{"formula": "GaB2N2P", "sg": "Cm, #8", "xc": "rVV10", "mean distance from the Ga site to its 2 nearest neighbours [Å]": 1.912}